Computed values

DFT (PBEsol) predicts that the (101̄1) facet of rhombohedral Fe₇Pt₆ (space group No. 166) (4.1 Å film) has an E_surf of 2.25 J/m².